HSE06@PBE gives Sr2Ca2As2O in Imm2 a calculated minimum direct energy gap of 2.024 eV.